Task: estimate the PBEsol on rescaled r²SCAN geometries result for Br migration by the interstitial mechanism in TiAl3 in I4/mmm (at rest Br takes a site of Al and pushes that atom out) (remark: not checked against measurements).
Answer: migration barrier for diffusion within the (001) plane (without zero-point energy) 0.91 eV and migration barrier for diffusion within the (001) plane (with zero-point energy from r2SCAN) 0.91 eV

Task: estimate the LAK on r²SCAN geometries result for an In atom (bonded to 6 O; 3.49 Å from the defect) at an O vacancy with one H 3.6 Å away (charge -1; as H on metal; the missing O was bonded to 3 In and 1 Ga; the metals nearest to the vacant site are Zn at 1.5 Å, Ga at 1.6 Å, In at 2.5 Å, Zn at 2.8 Å and Zn at 3.5 Å) in amorphous In-Ga-Zn-O (In:Ga:Zn = 3:1:2) (remark: such values missed their lab check, which had only other elements; a learned potential made the glass; it may ionize in a larger cell; metals trap two of the electrons, and in HSE06 such forms are almost never as stable as charge +1).
Answer: quadrupole coupling C_Q of ¹¹⁵In -372 MHz

Task: estimate the HSE result for an arsenic-on-silicon substitution next to a zirconium-on-silicon substitution in quartz (SiO₂) in P3₂21 (charge 0, spin 1/2, about C1 symmetry, nucleus: Si with 4 O at 1.61 to 1.63 Å, 3.11 Å from the atom with the most spin) (remark: this charge is never the stable one; the isotropic part lacks core polarization).
Answer: principal ²⁹Si hyperfine value (smallest in size) -13.6 MHz, principal ²⁹Si hyperfine value (middle in size) -13.8 MHz and principal ²⁹Si hyperfine value (largest in size) -22.0 MHz

Q: What does DD-PBE0 on HSE06 geometries give for a nitrogen-on-oxygen substitution next to a nitrogen-on-oxygen substitution in InGaZnO₄ in P2/m (Ga and Zn ordered in rows, charge -1, spin 1/2, on the O site with 2 Ga and 2 Zn at a mean 2.03 Å and the O site with 2 Ga and 2 Zn at a mean 2.03 Å, about C1 symmetry, nucleus: O with 1 Ga at 1.84 Å and 2 Zn at 1.92 to 2.02 Å, 2.83 Å from the atom with the most spin)?
A: The isotropic ¹⁷O hyperfine coupling a is -12.3 MHz, the axial ¹⁷O hyperfine coupling b (A∥ = a + 2b) is -6.89 MHz and the net spin on the atom (in its Voronoi cell) is 0.037 electrons.

Q: What does DD-PBE0 on HSE06 geometries give for an interstitial nickel atom in alpha-Al₂O₃ in R3̄c (charge -1, spin 1/2, about C1 symmetry, nucleus: O with 4 Al at 1.79 to 2.15 Å, 2.72 Å from the atom with the most spin) (remark: this charge is never the stable one)?
A: The isotropic ¹⁷O hyperfine coupling a is -87.5 MHz, the axial ¹⁷O hyperfine coupling b (A∥ = a + 2b) is -3.96 MHz, the quadrupole coupling eQVzz/h of ¹⁷O is 1.56 MHz and the net spin on the atom (in its Voronoi cell) is 0.034 electrons.

Q: What does DD-r²SCAN give for an iron-on-gallium substitution next to an interstitial fluorine atom in α-GaN (total magnetic moment 3 μB for q = +1 and 4 μB for q = 0, metastable configuration at q = +1) (remark: the same atoms are lower as another defect; the pair isn't bound at some charges; such values missed their lab check)?
A: The vertical emission energy if radiative (electron capture at charge +1) is 3.02 eV and the vertical photoionization energy (hole release from charge +1) is 0.67 eV.

Task: estimate the HSE result for F on O's site next to P on Si's site in ZrSiO4 in I41/amd (charge -1, spin 1/2, about C1 symmetry, nucleus: O with 1 P at 1.65 Å and 2 Zr at 2.18 to 2.24 Å, 4.21 Å from the atom with the most spin) (remark: this charge is never the stable one).
Answer: principal ¹⁷O hyperfine value (smallest in size) -20.5 MHz, principal ¹⁷O hyperfine value (middle in size) -20.6 MHz, principal ¹⁷O hyperfine value (largest in size) -26.3 MHz and core-polarization part of the isotropic ¹⁷O hyperfine coupling 1.05 MHz

Q: What does r²SCAN+rVV10 + harmonic transition-state theory on rescaled rev-vdW-DF2 geometries and vibrations give for oxygen diffusion from below toward the Ru(101̄1) surface (1.5 O/nm², most stable site at 2.15–4.3 Å depth → most stable site at depth ≤ 2.15 Å) (remark: the same calculation in rev-vdW-DF2 missed its lab check)?
A: The log10 of the rate constant in s⁻¹ (200 °C) is -2.1, the log10 of the rate constant in s⁻¹ (300 °C) is 0.6 and the log10 of the rate constant in s⁻¹ (400 °C) is 2.5.

Task: estimate the r²SCAN+rVV10 result for Ba:Hf₀.₅Zr₀.₅O₂ in the antipolar Pbca phase, 6.25 cation% Ba, with compensating V_O on 3.12% of O sites (lattice-matched to the polar phase's (111) plane under -2% biaxial strain, own minimum-energy orientation, cation disorder from a single Hf₁₅Zr₁₅Ba₂O₆₂ SQS).
Answer: volume per cation site 33.37 Å³ and mean in-plane stress (positive if tensile) -5.9 GPa

Task: estimate the HSE06 on r²SCAN geometries result for an O atom (bonded to 2 In and 1 Ga; 3.94 Å from the defect) at an O vacancy (charge +2; the missing O was bonded to 4 In; nearest metals In at 2.2 Å, In at 2.4 Å, In at 2.5 Å, In at 2.7 Å and In at 3.6 Å) in amorphous In-Ga-Zn-O (In:Ga:Zn = 4:1:1) (remark: such values missed their lab check; a learned potential made the glass).
Answer: quadrupole coupling C_Q of ¹⁷O 6.03 MHz

Task: estimate the r²SCAN with semicore states result for an O atom (bonded to 2 Ga and 2 Zn at 1.86 to 2.10 Å) in amorphous Ga-Zn oxide (Ga:Zn = 1:1) (defect-free, quenched sample 7) (remark: such values missed their lab check; a learned potential made the glass; the sign means little, as η is near 1).
Answer: quadrupole coupling C_Q of ¹⁷O -2.24 MHz

Task: estimate the r²SCAN result for interstitial Rh in densified vitreous SiO₂ (q = +1, ensemble mean over amorphous models, lowest-energy site in each) (remark: the glass is a bond-switching model).
Answer: Bader charge of Rh 0.73 e and net spin moment 2 μB

Q: What does HSE give for Hf-site Zn near the a-HfO₂/a-In₃GaZn₂O₈ interface (at a depth of 0.9 Å in amorphous HfO₂ from interface 2, 8-fold coordinated by O) (remark: one site in one model; includes a wider rearrangement of the stack; involves a charge at which the stack's own anions bond to each other; this method missed its lab check; includes rebonding)?
A: The mass-weighted displacement ΔQ between the charge states (0/-2) is 18.2 amu^½ Å.

Task: estimate the GGA-PBEsol result for the band of the twist of NH2 bonded to Hf and Si (mixed with the rock of NH2 bonded to Hf and Si; the lower in wavenumber of 2 such; one mode per cell) at the reacting site after the step N-HfCl2(NH2)* + NH3 → N-HfCl(NH2)2* + HCl (earlier: HfCl4 binds at N-H and loses Cl as HCl, then NH3 replaces the grafted group's Cl with NH2, releasing HCl) on (0001)-oriented β-Si₃N₄ with 6.0 NH₂ and 6.0 NH surface species per nm² (1.5 nm² surface cell) (remark: not checked against measurements; the product may have lower forms; rough, from few k-points).
Answer: infrared intensity (per cell, summed over both in-plane directions) 18 km/mol

Q: What does harmonic transition-state theory on rev-vdW-DF2 give for dissociation of adsorbed C₂H₂ into 2 adsorbed CH on the Al-terminated NiAl(100) surface (remark: this method missed its lab check on barriers)?
A: The log10 of the forward rate constant in s⁻¹ (200 °C) is -6.6, the log10 of the forward rate constant in s⁻¹ (300 °C) is -3.1, the log10 of the forward rate constant in s⁻¹ (400 °C) is -0.6, the log10 of the backward rate constant in s⁻¹ (300 °C, per site at unit coverages) is -5.0 and the log10 of the reaction probability per collision from the gas (300 °C) is 0.0.

Task: estimate the HSE result for an interstitial arsenic atom in 4H-SiC (4H host, defect charge +5) (remark: from a small supercell, whose images affect the defect strongly).
Answer: distance from As to C (the nearest C) 1.90 Å, stretching force constant between As and C (the nearest C) 14.1 eV/Å², distance from As to C (the 2nd to 4th nearest C) 1.91 Å and stretching force constant between As and C (the 2nd to 4th nearest C) 12.4 eV/Å²

Q: What does LAK on r²SCAN geometries give for an O atom (neighbours Ga at 1.84 Å (which has 3 O), Ga at 1.88 Å (5 O), Zn at 2.01 Å (4 O), Zn at 2.49 Å (5 O); 4.88 Å from the defect) at an O vacancy holding one H (charge 0; as H on metal; the missing O was bonded to 1 In and 2 Ga; nearest metals Ga at 1.8 Å, Ga at 2.3 Å, Ga at 3.1 Å, In at 3.4 Å and Ga at 3.5 Å) in amorphous In-Ga-Zn oxide (In:Ga:Zn = 1:2:1) (remark: a learned potential made the glass; this form is never the stable one in HSE06)?
A: The net s spin on the atom (in its PAW sphere) is 0.009 electrons and the net p spin on the atom (in its PAW sphere) is 0.077 electrons.

Task: estimate the r²SCAN result for Hf on Al's site next to O on N's site in wurtzite AlN in P63mc (charge -2) (remark: such values missed their lab check).
Answer: initial-state N 1s binding-energy shift from the perfect crystal (one atom 2.5 Å from the defect's centre) -1.11 eV, initial-state N 1s binding-energy shift from the perfect crystal (one atom 2.7 Å from the defect's centre) -0.86 eV, initial-state N 1s binding-energy shift from the perfect crystal (one atom 3.0 Å from the defect's centre, the lower in value of 2 sorts there) -1.63 eV, initial-state N 1s binding-energy shift from the perfect crystal (mean over 2 atoms 3.0 Å from the defect's centre, the higher in value of 2 sorts there) -0.87 eV, initial-state N 1s binding-energy shift from the perfect crystal (one atom 3.2 Å from the defect's centre) -1.58 eV and initial-state N 1s binding-energy shift from the perfect crystal (one atom 3.4 Å from the defect's centre) -1.21 eV

Q: What does rev-vdW-DF2//r²SCAN+rVV10 give for CF2 adsorbed on fluorinated bixbyite Y2O3(111), with 9.3 F per nm² (coverage 0.52 per nm², intact) (remark: not checked against measurements; one of several forms of this termination; at best metastable, as a reacted form is lower in r2SCAN+rVV10)?
A: The adsorption energy (negative if bound) is -1.59 eV.

Task: estimate the harmonic transition-state theory on optB88-vdW//rev-vdW-DF2 result for the reaction SiHF* → SiF* + H* on Ir(100) (remark: the same calculation in rev-vdW-DF2 missed its lab check on barriers; the saddle is mainly another motion than the bond's breaking).
Answer: log10 of the forward rate constant in s⁻¹ (200 °C) 12.0, log10 of the forward rate constant in s⁻¹ (300 °C) 12.1, log10 of the forward rate constant in s⁻¹ (400 °C) 12.1 and log10 of the backward rate constant in s⁻¹ (300 °C, per site at unit coverages) -0.8

Task: estimate the HSE result for a chromium-on-titanium substitution in tetragonal SrTiO₃ (charge +1, spin 1/2, about C1 symmetry, nucleus: Cr with 6 O at 1.75 to 2.11 Å, part of the defect and with the most spin) (remark: not checked against measurements; some of the distortion may be the host's own).
Answer: quadrupole coupling eQVzz/h of ⁵³Cr -3.33 MHz and field-gradient asymmetry η 0.31

Q: What does r²SCAN-D4//ωB97X-D3(BJ) give for gaseous SbH2(NHtBu) (name: (tert-butylamido)dihydridoantimony) (remark: not checked against measurements; the ion is at best metastable)?
A: The adiabatic ionization energy is 7.52 eV, the adiabatic electron affinity is -0.09 eV and the anion vertical detachment energy is 0.97 eV.

Task: estimate the HSE result for Sc on Hf's site next to a vacancy of O in monoclinic HfO2 in P21/c (on the O site with 4 Hf neighbours at a mean 2.20 Å, net spin 0 μB at charge -1 and 1 μB at charge -2) (remark: the pair isn't bound at some charges; from an extrapolated curve; such values missed their lab check).
Answer: relaxation energy (charge -2, from the geometry of charge -1) 0.66 eV and Huang Rhys factor (charge -2, from the geometry of charge -1) 17

Q: What does r²SCAN give for a beryllium-on-gallium substitution next to the arsenic vacancy in zinc-blende GaAs in F4̄3m (charge 0, Cs symmetry, local vibrational mode: the highest of 3)?
A: The harmonic wavenumber is 560 cm-1 and the harmonic wavenumber (64-site cell, one k-point) is 563 cm-1.

Task: estimate the HSE06+D3(BJ)//r²SCAN+rVV10 result for 2-atom Nb cluster on a free-standing MoS₂ monolayer with 1/16 of the top-layer S atoms removed (most stable cluster geometry obtained, surface reaction not included) (remark: the same calculation in r2SCAN+rVV10 missed its lab check; rests on an intact structure that is metastable against reacting with the surface; the flat form isn't level).
Answer: binding energy per atom against free atoms (positive if bound) 5.38 eV

Task: estimate the r²SCAN result for an aluminum-on-lanthanum substitution next to a hafnium-on-lanthanum substitution in hexagonal La₂O₃ (charge +1, C1 but nearly Cs symmetry, local vibrational mode: the 2nd highest of 5, mainly a stretch of O-Al) (remark: its lab check passed, but had no case like this).
Answer: harmonic wavenumber 695 cm-1 and harmonic wavenumber (¹⁸O in place of ¹⁶O at an O 1.78 Å from the defect's Al) 675 cm-1

Task: estimate the LC-ωPBE-D3(BJ)/SMD//B3LYP-D4 result for the breaking of the W-O bond in a cluster model of WO₃, WO₂(OH)-OWO₂OH, on reaction with Cl⁻ in the aqueous phase (pathway with the entering group first bound to the metal, at 1 M etchant with 3 more explicit waters) (remark: this method missed its lab check; no saddle was found, so a constrained structure stands in for it; includes the metal's uptake of water; the metal may hold too few waters; forms with a further bridge, which can be much lower, were left out).
Answer: Gibbs energy of the second transition state relative to the separated reactants (W-O breaks, 25 °C) -10.0 kJ/mol

Task: estimate the RPBE result for diffusion of the pair of substitutional Zn and a vacancy on Si sites along the coincidence interface of tetragonal MoSi2(110) with Ti-terminated TiN(111) (commensurate 4:9 interface supercell, rotated 0.1°, TiN strained 0.9%/0.6%) (remark: the same calculation in r2SCAN missed its lab check; an idealized interface; may be too low, as the bulk's cell is small).
Answer: migration barrier in the easiest direction minus the bulk's, plus the segregation energy -0.29 eV

Task: estimate the r²SCAN result for Al/F co-doped Hf₀.₅Zr₀.₅O₂ (antipolar o-phase, Pbca, 6.25% Al on cation sites, 3.12% F on anion sites) (zero stress, one Hf₁₅Zr₁₅Al₂O₆₂F₂ special quasirandom structure (SQS)) (remark: not checked against measurements).
Answer: shortest edge of the pseudocubic cell 5.015 Å, middle edge of the pseudocubic cell 5.073 Å and longest edge of the pseudocubic cell 5.215 Å

Q: What does r²SCAN+rVV10 give for Janus monolayer TaOClI of NbOI₂ type with Cl on top and I on the bottom (optimized after seeding polar displacements) (remark: not checked against measurements; it has no polar well)?
A: The valence band maximum relative to the vacuum above (at X) is -6.080 eV and the conduction band minimum relative to the vacuum above (at Y) is -4.931 eV.

Q: What does LAK on r²SCAN geometries give for diamond (Fd-3m) with Si on 3.12% of the C sites (5.5×10²¹ cm⁻³) (periodic array of neutral dopants, at the undoped r2SCAN lattice, no spin-orbit coupling) (remark: not checked against measurements)?
A: The number of free carriers per dopant in the host's bands is 0.00.

Task: estimate the rev-vdW-DF2 result for an ordered monolayer of the phosphonic acid C11H26NO3P (R-PO(OH)2 → RPO3H* + ½ H2, R = 11-aminoundecyl) on bare Al(111) surface (4.15 × 10¹⁴ molecules/cm², 2 per cell) (remark: not checked against measurements).
Answer: work function of the uncoated surface 4.23 eV